Calculated properties

rhombohedral BiScSe₃ (#160) by r2SCAN+rVV10 -> single-axis rms displacement u_rms (Bi, 298 K) 0.106 Å, single-axis rms displacement u_rms (Sc, 298 K) 0.095 Å, single-axis rms displacement u_rms (Se, 298 K) 0.097 Å
monoclinic ordered Mg₀.₂₅Zn₀.₇₅S (#6) by DFT (r2SCAN) -> single-axis rms displacement u_rms (Mg, 298 K) 0.106 Å, single-axis rms displacement u_rms (Zn, 298 K) 0.105 Å, single-axis rms displacement u_rms (S, 298 K) 0.093 Å
trigonal SnGe₂Se₃ (#156) by r2SCAN+rVV10 -> single-axis rms displacement u_rms (Sn, 298 K) 0.109 Å, single-axis rms displacement u_rms (Ge, 298 K) 0.116 Å, single-axis rms displacement u_rms (Se, 298 K) 0.102 Å
monoclinic PtO₂(O₂) (#12) by r2SCAN+rVV10 -> single-axis rms displacement u_rms (Pt, 298 K) 0.081 Å, single-axis rms displacement u_rms (O, 298 K) 0.196 Å
BeZnGe2As4 (I-4) by DFT (r2SCAN) -> single-axis rms displacement u_rms (Be, 298 K) 0.097 Å, single-axis rms displacement u_rms (Zn, 298 K) 0.096 Å, single-axis rms displacement u_rms (Ge, 298 K) 0.082 Å, single-axis rms displacement u_rms (As, 298 K) 0.082 Å
orthorhombic SrWON₂ (#29) by DFT (r2SCAN) -> single-axis rms displacement u_rms (Sr, 298 K) 0.081 Å, single-axis rms displacement u_rms (W, 298 K) 0.055 Å, single-axis rms displacement u_rms (O, 298 K) 0.088 Å, single-axis rms displacement u_rms (N, 298 K) 0.081 Å
Cu2CdSnTe2Se2 (Fmm2) by r2SCAN+rVV10 -> single-axis rms displacement u_rms (Cu, 298 K) 0.144 Å, single-axis rms displacement u_rms (Cd, 298 K) 0.138 Å, single-axis rms displacement u_rms (Sn, 298 K) 0.109 Å, single-axis rms displacement u_rms (Te, 298 K) 0.115 Å, single-axis rms displacement u_rms (Se, 298 K) 0.114 Å
SiOF2 (P21) by r2SCAN+rVV10 -> single-axis rms displacement u_rms (Si, 298 K) 0.139 Å, single-axis rms displacement u_rms (O, 298 K) 0.170 Å, single-axis rms displacement u_rms (F, 298 K) 0.189 Å
monoclinic Na₂ZnGe₂S₆ (#9) by DFT (r2SCAN) -> single-axis rms displacement u_rms (Na, 298 K) 0.199 Å, single-axis rms displacement u_rms (Zn, 298 K) 0.129 Å, single-axis rms displacement u_rms (Ge, 298 K) 0.110 Å, single-axis rms displacement u_rms (S, 298 K) 0.131 Å
rhombohedral Y(HCO₂)₃ (yttrium triformate) (#160) by DFT (r2SCAN) -> single-axis rms displacement u_rms (Y, 298 K) 0.073 Å, single-axis rms displacement u_rms (H, 298 K) 0.196 Å, single-axis rms displacement u_rms (C, 298 K) 0.100 Å, single-axis rms displacement u_rms (O, 298 K) 0.107 Å
Rb2CdP2O7 (P21/c) by DFT (r2SCAN) -> single-axis rms displacement u_rms (Rb, 298 K) 0.145 Å, single-axis rms displacement u_rms (Cd, 298 K) 0.111 Å, single-axis rms displacement u_rms (P, 298 K) 0.105 Å, single-axis rms displacement u_rms (O, 298 K) 0.139 Å
monoclinic RbVP₂S₇ (#5) by r2SCAN+rVV10 -> single-axis rms displacement u_rms (Rb, 298 K) 0.202 Å, single-axis rms displacement u_rms (V, 298 K) 0.116 Å, single-axis rms displacement u_rms (P, 298 K) 0.110 Å, single-axis rms displacement u_rms (S, 298 K) 0.135 Å
In3AsP2 (Cc) by r2SCAN+rVV10 -> single-axis rms displacement u_rms (In, 298 K) 0.104 Å, single-axis rms displacement u_rms (As, 298 K) 0.098 Å, single-axis rms displacement u_rms (P, 298 K) 0.096 Å
rhombohedral ZnSnSbAs (#160) by r2SCAN+rVV10 -> single-axis rms displacement u_rms (Zn, 298 K) 0.124 Å, single-axis rms displacement u_rms (Sn, 298 K) 0.116 Å, single-axis rms displacement u_rms (Sb, 298 K) 0.113 Å, single-axis rms displacement u_rms (As, 298 K) 0.110 Å
monoclinic Zr(PO₄)F (#15) by DFT (r2SCAN) -> single-axis rms displacement u_rms (Zr, 298 K) 0.078 Å, single-axis rms displacement u_rms (P, 298 K) 0.080 Å, single-axis rms displacement u_rms (O, 298 K) 0.108 Å, single-axis rms displacement u_rms (F, 298 K) 0.113 Å
NiCo2SiO4 (Cm) by r2SCAN+U -> single-axis rms displacement u_rms (Ni, 298 K) 0.091 Å, single-axis rms displacement u_rms (Co, 298 K) 0.089 Å, single-axis rms displacement u_rms (Si, 298 K) 0.074 Å, single-axis rms displacement u_rms (O, 298 K) 0.088 Å